Calculated properties

At the GGA-PBEsol level, the band of the skeletal bend at Si bonded to C, two O and Si (mixed with the skeletal bend at Si bonded to four Si; the higher in wavenumber of 2 such; one mode per cell) at the reacting site after the step Si-H* + Si(nPr)(OMe)3 → Si-Si(nPr)(OMe)2* + MeOH on (2×1)-reconstructed Si(100) surface with each dimer atom capped by a single H (1.2 nm² cell) (remark: the product may have lower forms) shows a band position (harmonic approximation) of 401 1/cm.